[MACE-MPA-0 (machine-learned potential)] CoSi (Pnma): V/N = 11.6 Å³/atom
[PBE] AuCu3-type Bi3La, (111)-oriented surface, 8.7 Å thick film: work function = 3.81 eV